{"formula": "Al1 Na1 Se2", "sg": "I4/mcm", "xc": "r²SCAN+rVV10", "density [g/cm³]": 3.83, "energy above competing phases [meV/atom]": 12, "cohesive energy [eV/atom]": 3.77}
{"formula": "Ag8 F28 Ga4 Mg3 Pd1", "sg": "P1", "xc": "r2SCAN", "density [g/cm³]": 5.34, "energy above competing phases [meV/atom]": 7, "cohesive energy [eV/atom]": 3.93}
{"formula": "barium hexatitanate", "sg": "P1̄", "xc": "r2SCAN", "density [g/cm³]": 3.93, "energy above competing phases [meV/atom]": 25, "cohesive energy [eV/atom]": 6.69}
{"formula": "Ir1 Pm1 Si2", "sg": "Cmcm", "xc": "r2SCAN", "density [g/cm³]": 8.79, "energy above competing phases [meV/atom]": 5, "states at Fermi level [per eV per atom]": 0.44}
{"formula": "Y2ZnO4", "sg": "C2/m", "xc": "r2SCAN", "density [g/cm³]": 5.18, "energy above competing phases [meV/atom]": 63, "cohesive energy [eV/atom]": 6.18}
{"formula": "manganese tetraboride", "sg": "Pnnm", "xc": "r2SCAN", "density [g/cm³]": 4.53, "energy above competing phases [meV/atom]": -34, "cohesive energy [eV/atom]": 5.83, "states at Fermi level [per eV per atom]": 0.05, "expt.": "MnB4 (monoclinic): density 4.45 g/cm³ (theoretical density from lattice)"}
{"formula": "Nb1 Te5", "sg": "Cmcm", "xc": "r2SCAN", "density [g/cm³]": 5.86, "energy above competing phases [meV/atom]": 50, "cohesive energy [eV/atom]": 3.23, "states at Fermi level [per eV per atom]": 0.25}
{"formula": "In1 Sc2 Se1", "sg": "P4/nmm", "xc": "r2SCAN", "density [g/cm³]": 5.27, "energy above competing phases [meV/atom]": 186, "cohesive energy [eV/atom]": 4.25, "states at Fermi level [per eV per atom]": 0.67}
{"formula": "Br6 O18 Pd1 Rb2", "sg": "R3̄", "xc": "r2SCAN", "density [g/cm³]": 4.01, "energy above competing phases [meV/atom]": 253, "cohesive energy [eV/atom]": 2.55}
{"formula": "KNaBi2Ti4O12", "sg": "Amm2", "xc": "r2SCAN", "density [g/cm³]": 5.59, "energy above competing phases [meV/atom]": 20, "cohesive energy [eV/atom]": 5.60}
{"formula": "As15 Ni1 Zr16", "sg": "Im3̄m", "xc": "r2SCAN", "density [g/cm³]": 6.79, "energy above competing phases [meV/atom]": 57, "cohesive energy [eV/atom]": 5.56, "states at Fermi level [per eV per atom]": 0.47}
{"formula": "Ca2 Cs3 F7", "sg": "I4/mmm", "xc": "r2SCAN", "density [g/cm³]": 4.19, "energy above competing phases [meV/atom]": 0, "cohesive energy [eV/atom]": 4.63}
{"formula": "Ga8O5(BO4)(BO3)3", "sg": "Cm", "xc": "r2SCAN", "density [g/cm³]": 4.34, "energy above competing phases [meV/atom]": 35, "cohesive energy [eV/atom]": 5.47}
{"formula": "Al3 Y2 Zn1", "sg": "Fmmm", "xc": "r2SCAN", "density [g/cm³]": 4.30, "energy above competing phases [meV/atom]": 14, "cohesive energy [eV/atom]": 3.95, "states at Fermi level [per eV per atom]": 0.44}
{"formula": "Cu1 Ga3 La1", "sg": "P4/nmm", "xc": "r2SCAN", "density [g/cm³]": 7.09, "energy above competing phases [meV/atom]": 53, "cohesive energy [eV/atom]": 3.82, "states at Fermi level [per eV per atom]": 0.39}
{"formula": "Ti5Sb3N", "sg": "P63/mcm", "xc": "r2SCAN", "density [g/cm³]": 6.82, "energy above competing phases [meV/atom]": 49, "cohesive energy [eV/atom]": 4.82, "states at Fermi level [per eV per atom]": 0.69}
{"formula": "Cs3 H7 Sr2", "sg": "I4/mmm", "xc": "r2SCAN", "density [g/cm³]": 3.23, "energy above competing phases [meV/atom]": 18, "cohesive energy [eV/atom]": 2.28}
{"formula": "ordered MoSe₀.₅S₁.₅", "sg": "P6̄m2", "xc": "r²SCAN+rVV10", "density [g/cm³]": 5.44, "energy above competing phases [meV/atom]": 9, "cohesive energy [eV/atom]": 4.91}
{"formula": "As1 Pd3 Sb2 Sr2", "sg": "Immm", "xc": "r2SCAN", "density [g/cm³]": 7.13, "energy above competing phases [meV/atom]": 1, "cohesive energy [eV/atom]": 3.90, "states at Fermi level [per eV per atom]": 0.29}
{"formula": "Ag8 Cu8 Ge8 Hg7 Mn1 S32", "sg": "I4̄", "xc": "r²SCANh", "density [g/cm³]": 5.41, "energy above competing phases [meV/atom]": 10}
{"formula": "Co1 Pd1", "sg": "P4/mmm", "xc": "r2SCAN", "density [g/cm³]": 10.46, "energy above competing phases [meV/atom]": 78, "cohesive energy [eV/atom]": 4.35, "states at Fermi level [per eV per atom]": 0.71}
{"formula": "FeAsS", "sg": "P21/c", "xc": "r²SCAN+rVV10", "density [g/cm³]": 6.39, "energy above competing phases [meV/atom]": -36, "cohesive energy [eV/atom]": 4.09, "expt.": "density 6.1 g/cm³ (arsenopyrite, specific gravity)"}
{"formula": "As1 Cu16 Fe8 Se32 Si7", "sg": "C2", "xc": "r2SCAN", "density [g/cm³]": 5.21, "energy above competing phases [meV/atom]": 40, "cohesive energy [eV/atom]": 3.73, "states at Fermi level [per eV per atom]": 0.00}
{"formula": "Sm2ErGa2", "sg": "P4/mbm", "xc": "r2SCAN", "density [g/cm³]": 7.76, "energy above competing phases [meV/atom]": -1, "states at Fermi level [per eV per atom]": 0.74}